Simulation summary

Ga3 Se1 Te2 (No. 8), 2D sheet, 1-layer-thick film / PBE+D3(BJ) / electron affinity 3.55 eV
Cd1 S1 Se1 Zn1 (No. 160), (11-20) surface plane, 8.0 Å thick / r²SCAN / electron affinity 3.96 eV
β-gallium monosulfide (No. 194), 2D sheet, 2 ML / LDA / electron affinity 4.03 eV
chalcopyrite CuInSe2 (I-42d), (110) surface, 6.1 Å film / LDA / electron affinity 4.70 eV; vs experiment: CuInSe2 (I-42d): electron affinity 4.58 eV
Ge1 O4 Si1 (No. 65), (0 1 0) surface plane, 6.2 Å thick / PBE+D3 / electron affinity 5.64 eV
In1 N4 Sc2 Y1 (No. 119), (1 0 0) surface plane, 4.7 Å thick / GGA-PBE / electron affinity 2.69 eV
wurtzite InAs (P63mc), (11-20) surface, 8.7 Å film / LDA / electron affinity 4.40 eV; vs experiment: InAs (phase not stated): electron affinity 4.9 eV (vacuum-cleaved surface)
beta-mercury(II) sulfide, (1 1 0) surface plane, 8.3 Å thick / GGA-PBEsol / electron affinity 4.84 eV
boron nitride, 2D sheet / GGA-PBE / electron affinity 1.16 eV
InAlN2 (I-42d), (110) surface, 5.0 Å film / GGA-PBEsol / electron affinity 4.36 eV
Al2 As1 Sb1 (No. 160), (11-20) surface plane, 10.5 Å thick / WC / electron affinity 4.39 eV
bismuth antimonide (No. 160), (11-20) surface plane, 6.7 Å thick / GGA-PBE / electron affinity 4.14 eV